Calculated properties

| compound | case | method | remark | initial-state ΔBE(In 1s) vs. the In mean in the defect-free film [eV] | initial-state chemical shift of the In 1s XPS binding energy from the same atom's defect-free value [eV] |
|---|---|---|---|---|---|
| amorphous InGaO_x (In/Ga = 2/1) | In atom (bonded to 6 O; 3.18 Å from the defect) at interstitial H (charge +1; as a hydroxyl; nearest metals In at 2.5 Å, In at 2.6 Å, In at 2.8 Å, Ga at 2.8 Å and In at 3.1 Å) | DFT-r2SCAN | not checked against measurements; a learned potential made the glass; without the cell's charged background, about 0.2 eV higher per unit of positive charge; with the core hole its sign may differ | -0.08 | 0.10 |
| amorphous In-Ga oxide (In:Ga = 3:1) | In atom (bonded to 6 O; 3.83 Å from the defect) at an O vacancy (charge +2; the missing O was bonded to 4 In; nearest metals In at 2.1 Å, In at 2.2 Å, In at 2.4 Å, In at 2.6 Å and In at 3.5 Å) | DFT-r2SCAN | not checked against measurements; a learned potential made the glass; the structure isn't a minimum in HSE06; without the cell's charged background, about 0.2 eV higher per unit of positive charge; with the core hole its sign may differ | 0.08 | 0.15 |
| amorphous oxide with a metal composition of In:Ga:Zn = 10:1:1 | In atom (bonded to 5 O; 2.88 Å from the defect) at an O vacancy (charge +2; the missing O was bonded to 2 In and 1 Zn; nearest metals Zn at 2.2 Å, In at 2.3 Å, In at 2.9 Å, Ga at 3.0 Å and In at 3.6 Å) | DFT-r2SCAN | not checked against measurements; a learned potential made the glass; without the cell's charged background, about 0.2 eV higher per unit of positive charge; with the core hole its sign may differ | 0.73 | 0.35 |
| amorphous In-Zn oxide (In:Zn = 5:1) | In atom (bonded to 5 O and 1 H; to 6 O without the defect; 2.05 Å from the defect) at an O vacancy holding one H (charge +1; as H on metal; the missing O was bonded to 3 In; nearest metals In at 2.0 Å, In at 2.0 Å, In at 2.2 Å, Zn at 3.3 Å and In at 3.6 Å) | DFT-r2SCAN | not checked against measurements; a learned potential made the glass; without the cell's charged background, about 0.2 eV higher per unit of positive charge; with the core hole its sign may differ | -0.01 | 0.65 |
| reduced-density amorphous InGaZnO4 (ρ = 5.24 g cm⁻³) | In atom (with a share of the trapped electrons; neighbours O at 2.10, 2.19, 2.34 and 2.63 Å; nearest metal Zn at 2.86 Å; 2.0 Å from the defect) at an O vacancy with one H 3.1 Å away (charge -1; as H on metal; the missing O was bonded to 1 In, 2 Ga and 1 Zn; the metals nearest to the vacant site are Zn at 1.6 Å, In at 2.0 Å, Ga at 2.3 Å, In at 3.2 Å and Ga at 3.4 Å) | DFT-r2SCAN | not checked against measurements; a learned potential made the glass; it may ionize in a larger cell; metals trap two of the electrons, and in HSE06 such forms are almost never as stable as charge +1; without the cell's charged background, about 0.2 eV higher per unit of positive charge; with the core hole its sign may differ | -0.25 | -0.22 |